DFT results

Formula & Symmetry & Case & Theory & Remark & Result \\
\hline
B₄Mo₃V₃ & C2 & titanium incorporated on the vanadium sublattice (Ti_V) (6-fold site), sublattice concentration 1/9 & DFT (PBEsol) & - & DOS within ~0.4 eV of E_F 0.436 states/eV per atom \\
Al₃As₂BP₂ & R3m & neutral vacancy on the boron sublattice (V_B), 32-atom simulation cell, with respect to the elemental phases & DFT (PBEsol) & doubtful & E_form 0.61 eV \\
Al₃GeW₂ & Amm2 & - & PET-OMAD-S (machine-learned potential) & - & volume 15.0 A^3/atom \\
RuB & Immm & (010) surface, 9.8 Å film & vdW-DF3-opt2 & doubtful: it includes the strain energy of another functional's geometry & surface energy 3.40 J m-2 \\
Nb10Ge7 & P-31m & - & TM & - & DOS within ~0.4 eV of E_F 0.527 states/eV per atom \\
La4GaSn3 & Pmm2 & Zn substituting for Ga, 1 in 4 & PET-MAD-S 1.6 (machine-learned potential) & - & energy of substitution 0.62 eV \\
ordered Hf₀.₇₅Zr₀.₂₅C(110) surface & P4/mmm & t_film = 4.6 Å & DFT (PBEsol) & - & DOS within ~0.2 eV of E_F 0.138 states/eV per atom \\
AgCo₂Cu & I4/mmm & neutral vacancy on the silver sublattice (V_Ag), periodic cell with 36 atoms & BEEF-vdW & - & DOS within ~0.4 eV of E_F 1.099 states/eV per atom; spin polarization ratio near the Fermi energy -73.64 %; net spin magnetic moment per cell 31.31 Bohr magnetons; maximum spin magnetic moment on a single atom 1.790 Bohr magnetons \\
Al₂Co₃Mo₃(101̄0) surface & R32 & t_film = 10.0 Å & SOGGA & doubtful: it includes the strain energy of another functional's geometry & surface energy 2.62 J m-2 \\
NScTi(100) surface & Pnma & t_film = 10.6 Å & MS-PBEl & doubtful: the cells may differ in a second way, such as a distortion that only some of them made, so their differences needn't come from the stated change & E_vac − E_F 3.21 eV \\
HfNbNiSi2 & C2/m & neutral Hf vacancy, 30-atom cell & r2SCAN meta-GGA & - & DOS within ~0.4 eV of E_F 0.473 states/eV per atom \\
HfCoSi & Pnma & - & r2SCAN meta-GGA & - & unit-cell parameter a 6.365 angstrom; cell parameter along the b axis 3.811 angstrom; cell length c 7.032 angstrom \\
Al₃Pd₄Zr & R3̄m & - & r2SCAN meta-GGA & doubtful: it includes the strain energy of another functional's geometry & formation energy -0.83 eV per atom \\
IrLaO₅ & C2/c & - & HISS & - & DOS within ~0.4 eV of E_F 0.001 states/eV per atom; maximum spin magnetic moment on a single atom 0.815 Bohr magnetons \\
ordered Cd₀.₈Zn₀.₂S(100) surface & Imm2 & t_film = 8.1 Å & HSE06 hybrid DFT & - & computed energy band gap 2.80 eV \\
Au₂PdZn₃Zr₃ & P6̄2m & - & MACE-MPA-0 (machine-learned potential) & - & wavenumber of the lowest-lying optical phonon at the Brillouin zone centre (negative if imaginary) 70.96 cm^-1 \\
Ta2WCo9 & P-3m1 & (0001) surface, 18.6 Å film & EAM (force field) & - & surface energy 2.10 J m-2 \\
Cd6SeTe5 & P1 & neutral Te vacancy (site 4 of 5), 24-atom cell, from the pure elements & r2SCAN+D3(BJ) & - & E_form 2.79 eV \\
NbO₆ScSr₂ & C2/m & neutral oxygen self-interstitial (Oᵢ), periodic cell with 30 atoms & r2SCAN meta-GGA & - & largest atomic shift in the host crystal 0.594 angstrom \\
Cd2Zn2SeTe3 & P3m1 & - & r2SCAN meta-GGA & - & unit-cell parameter a 4.386 angstrom; cell length c 14.56 angstrom \\
PtTi₅ & P2/m & - & r2SCAN meta-GGA & - & B_0 140 GPa \\
RuRhPtAl3 & Amm2 & - & DFT-LDA & doubtful: it includes the strain energy of another functional's geometry & formation energy -0.99 eV per atom \\
Pt₅Ta(100) surface & Cmmm & t_film = 9.8 Å & HSE12 & - & computed energy band gap 0.00 eV \\
AlPtTa & F4̄3m & neutral vacancy on the aluminum sublattice (V_Al), periodic cell with 24 atoms & DFT-LDA & doubtful & net spin magnetic moment per cell 0.043 Bohr magnetons; maximum spin magnetic moment on a single atom 0.007 Bohr magnetons \\